Crystal	Functional	Remark	Mean Born charge (As) [e]	Mean Born charge (Se) [e]	Mean Born charge (Te) [e]
amorphous As0.49Te0.3Se0.21	r2SCAN+rVV10	a learned potential made the glass	0.90	-1.44	-0.50